First-principles data

We ran r2SCAN+rVV10 shifted to the HSE06 gap on Cs2Pm2PaSe6 in C2/m and found that its refractive index at long wavelengths is 2.17, its electronic permittivity is 4.70, its refractive index at 589 nm is 2.39, its birefringence at long wavelengths is 0.152, its birefringence at 589 nm is 0.347 and its onset of direct absorption at 1 per μm is 2.09 eV.

When MgSnGe2O6 in C2/c is calculated with r2SCAN shifted to the HSE06 gap, the refractive index at long wavelengths is 1.89, the electronic permittivity is 3.56, the refractive index at 589 nm is 1.95, the birefringence at long wavelengths is 0.071, the birefringence at 589 nm is 0.076 and the Abbe number is 17.

We ran r2SCAN shifted to the HSE06 gap on CrVSe3 in #11 and found that its refractive index at long wavelengths is 3.57, its electronic permittivity is 12.7, its refractive index at 589 nm is 3.68, its birefringence at long wavelengths is 0.263, its birefringence at 589 nm is 0.856 and its onset of direct absorption at 1 per μm is 1.03 eV.

When NaPbYF6 in P42nm is calculated with r2SCAN shifted to the HSE06 gap, the refractive index at long wavelengths is 1.53, the electronic permittivity is 2.35, the refractive index at 589 nm is 1.55, the birefringence at long wavelengths is 0.032, the birefringence at 589 nm is 0.032 and the Abbe number is 48.

We ran r2SCAN+rVV10 shifted to the HSE06 gap on C18H30N12NiO8S6 in P-1 and found that its refractive index at long wavelengths is 1.82, its electronic permittivity is 3.32, its refractive index at 589 nm is 1.88, its birefringence at long wavelengths is 0.352, its birefringence at 589 nm is 0.420 and its Abbe number is 18.

When KNa2AsS4 in #121 is calculated with r2SCAN+rVV10 shifted to the HSE06 gap, the refractive index at long wavelengths is 1.98, the electronic permittivity is 3.90, the refractive index at 589 nm is 2.05, the birefringence at long wavelengths is 0.032, the birefringence at 589 nm is 0.036 and the Abbe number is 19.

When HgC3NH4Br2 in #2 is calculated with r2SCAN+rVV10 shifted to the HSE06 gap, the refractive index at long wavelengths is 1.92, the electronic permittivity is 3.67, the refractive index at 589 nm is 1.97, the birefringence at long wavelengths is 0.261, the birefringence at 589 nm is 0.292 and the Abbe number is 21.

We ran r2SCAN+rVV10 shifted to the HSE06 gap on C11H10O4 in #2 and found that its refractive index at long wavelengths is 1.76, its electronic permittivity is 3.10, its refractive index at 589 nm is 1.82, its birefringence at long wavelengths is 0.193, its birefringence at 589 nm is 0.236 and its Abbe number is 16.